{"formula": "gaseous TaClBr2", "case": "name: dibromochlorotantalum", "xc": "CCSD(T)//ωB97X-D3(BJ)", "remark": "not checked against measurements", "anion vertical detachment energy [eV]": 1.85}
{"formula": "gaseous WI6", "case": "name: tungsten hexaiodide", "xc": "ωB97M-V//ωB97X-D3(BJ)", "remark": "not checked against measurements; far from the other functionals; probably a little low, as the bonds to iodine come out too short", "anion vertical detachment energy [eV]": 4.59}
{"formula": "gaseous Mo(CO)5(PMe3)", "case": "name: pentacarbonyl(trimethylphosphine)molybdenum", "xc": "PBE0-D3(BJ)//ωB97X-D3(BJ)", "remark": "not checked against measurements; more diffuse functions might bind the anion more; the ion is at best metastable", "anion vertical detachment energy [eV]": 0.33}
{"formula": "gaseous LaCp2", "case": "name: bis(cyclopentadienyl)lanthanum", "xc": "B2GP-PLYP-D3(BJ)//ωB97X-D3(BJ)", "remark": "not checked against measurements; a ground state's spin is unsure; not a one-electron transition, so may not be a spectrum's first strong band", "anion vertical detachment energy [eV]": 0.42}
{"formula": "gaseous RuCl(CO)", "case": "name: carbonylchlororuthenium", "xc": "ωB97M-V//ωB97X-D3(BJ)", "remark": "not checked against measurements", "anion vertical detachment energy [eV]": 2.70}
{"formula": "gaseous RuOI", "case": "name: iodooxoruthenium", "xc": "ωB97M-V//ωB97X-D3(BJ)", "remark": "not checked against measurements; probably a little low, as the bonds to iodine come out too short", "anion vertical detachment energy [eV]": 3.09}
{"formula": "gaseous Ta(NtBu)Br", "case": "name: bromo(tert-butylimido)tantalum", "xc": "r²SCAN-D4//ωB97X-D3(BJ)", "remark": "not checked against measurements", "anion vertical detachment energy [eV]": 1.83}
{"formula": "gaseous TaOI2", "case": "name: diiodooxotantalum", "xc": "CCSD(T)//ωB97X-D3(BJ)", "remark": "not checked against measurements; a ground state's spin is unsure; probably a little low, as the bonds to iodine come out too short", "anion vertical detachment energy [eV]": 2.02}